{"compound": "ScGe2", "space_group": "Cmcm", "system": "(001) surface, 7.6 Å film", "method": "DFT (r2SCAN)", "vacuum work function [eV]": 4.21}
{"compound": "Sc-Rh compound Sc3Rh", "space_group": "#62", "system": "(010)-oriented surface, film 4.2 angstroms in thickness", "method": "hybrid DFT (HSE06)", "vacuum work function [eV]": 2.70}
{"compound": "La2CoPtGe4 (lanthanum cobalt platinum germanide)", "space_group": "#38", "system": "(110)-oriented surface, film 6.1 angstroms in thickness", "method": "hybrid DFT (HSE06)", "vacuum work function [eV]": 3.93}
{"compound": "Co-Pt-Cu-Al compound CoPtCuAl5", "system": "film, in (110) orientation,, around 8 angstroms thick, outermost aluminum swapped out for nickel", "method": "DFT-PBEsol", "vacuum work function [eV]": 4.73}
{"compound": "Ru-Co compound Ru2Co5", "system": "film, in (0001) orientation,, approx. thickness: 14 Å, orientation: {111} (parent cubic basis)", "method": "MS1", "vacuum work function [eV]": 5.40}
{"compound": "PdNiTe (palladium nickel telluride)", "space_group": "#62", "system": "(010)-oriented surface, film 9.4 angstroms in thickness", "method": "DFT (LDA)", "vacuum work function [eV]": 4.72}
{"compound": "La-Ta-Fe compound LaTa2Fe3", "space_group": "#123", "system": "(110)-oriented surface, film 4.3 angstroms in thickness", "method": "hybrid DFT (HSE06)", "vacuum work function [eV]": 3.44}
{"compound": "Ta4GaAlC2", "space_group": "P-6m2", "system": "(11-20) surface, 4.6 Å film", "method": "DFT-PBEsol", "vacuum work function [eV]": 3.83}
{"compound": "V-Cr-Mn compound V4Cr2Mn3", "space_group": "#164", "system": "(10-10)-oriented surface, film 13.9 angstroms in thickness", "method": "DFT (r2SCAN)", "vacuum work function [eV]": 4.15}
{"compound": "Ti2WSi2 (titanium tungsten silicide)", "space_group": "#127", "system": "(101)-oriented surface, film 10.6 angstroms in thickness", "method": "vdW-DF-cx", "vacuum work function [eV]": 3.74}
{"compound": "Zr3O (zirconium oxide)", "space_group": "#167", "system": "(10-10)-oriented surface, film 4.8 angstroms in thickness", "method": "r2SCAN+rVV10", "vacuum work function [eV]": 3.22}
{"compound": "Li2OsCl6 (lithium osmium chloride)", "space_group": "#148", "system": "two-dimensional structure, number of layers: 2", "method": "DFT (r2SCAN)", "vacuum work function [eV]": 6.26}
{"compound": "Ti-Pd-Ag compound Ti2Pd2Ag", "space_group": "#127", "system": "(100)-oriented surface, film 11.1 angstroms in thickness", "method": "r2SCAN+D3(BJ)-ATM", "vacuum work function [eV]": 3.88}
{"compound": "Au8Zn2Sn", "space_group": "C2/m", "system": "(100) surface, 21.2 Å film", "method": "DFT-PBEsol", "vacuum work function [eV]": 4.81}
{"compound": "MgCoGe", "space_group": "P4/nmm", "system": "(100) surface, 17.3 Å film", "method": "hybrid DFT (HSE06)", "vacuum work function [eV]": 4.24}
{"compound": "ScHfAu4", "space_group": "C2/m", "system": "(010) surface, 8.8 Å film", "method": "optB88-vdW", "vacuum work function [eV]": 4.39}